InAl3P2As2 (space group P-4m2) by GFN1-xTB (tight binding) → volume per atom 22.9 Å³/atom
Cd3 Pb1 S1 Te3 (space group P3m1) by r2SCAN+SOC → volume per atom 35.0 Å³/atom
In3Al2P4Sb (space group R3m), +3% biaxial strain in the (0001) plane by DFT-r2SCAN → volume per atom 26.3 Å³/atom
ordered Hg0.5Zn0.5SnSb2 (space group I-4) by PET-OMat-S (machine-learned potential) → volume per atom 34.6 Å³/atom
CdSiN2 (space group I-4m2) by DFT-HSE06 → volume per atom 19.5 Å³/atom
ordered Hg0.5Zn0.5Se0.625S0.375 (space group P1) by DFT (LDA) → volume per atom 23.5 Å³/atom
Ag1 Au1 (space group I4_1/amd) by DFT-r2SCAN → volume per atom 17.4 Å³/atom
Al1 C2 Ru1 Ti4 (space group P-6m2) by PET-OMat-S (machine-learned potential) → volume per atom 13.4 Å³/atom
W4Ti2C3Si3 (space group P3m1) by DFT-r2SCAN → volume per atom 12.6 Å³/atom
Ca4ZnSe5 (space group R-3m) by MACE-MPA-0 (machine-learned potential) → volume per atom 25.1 Å³/atom
ordered Cd0.25Zn0.75Se0.5Te0.5 (space group Cm), +2.4% biaxial strain in the (001) plane by DFT-PBEsol → volume per atom 27.1 Å³/atom
ordered YAgTe1.5Se0.5 (space group Cm) by PET-MAD-S 1.6 (machine-learned potential) → volume per atom 28.4 Å³/atom